Q: What does DFT (PBEsol) give for Ag substituting for Au in Mg2YAu2 [I4/mmm] (1 in 10)?
A: The substitutional energy is 1.00 eV.

Q: What does DFT (r2SCAN) give for a lutetium substitutional on hafnium (Lu_Hf) in HfV2O7 [No. 205] (1 in every 4 substituted) (remark: doubtful)?
A: The substitutional energy is 2.89 eV.

Q: What does DFT (PBEsol) give for Fe3Co2Ni2 [No. 160] (remark: without LO-TO splitting)?
A: The ω_max(Γ) is 319 1/cm.

Q: What does r²SCAN+SOC give for Au6Sn2Bi3Sb [Amm2] (remark: doubtful: it includes the strain energy of another functional's geometry)?
A: The Au3SnSb2–Au3SnBi2 mixing energy (I4/mmm endmembers as reference) is 2.076 meV/atom.